We ran DFT (r2SCAN) on an O atom (bonded to 1 In and 2 Ga; 3.91 Å from the defect) at interstitial H (charge +1; as a hydroxyl; nearest metals Ga at 2.5 Å, In at 2.8 Å, In at 2.9 Å, In at 3.0 Å and In at 3.0 Å) in InGaZnO4 in a low-density amorphous state at 4.75 g/cm³ (remark: such values missed their lab check; a learned potential made the glass; includes a lasting rearrangement of the glass) and found that its nuclear quadrupole coupling constant C_Q of ¹⁷O is 5.22 MHz and its asymmetry parameter of the nuclear quadrupole interaction is 0.30.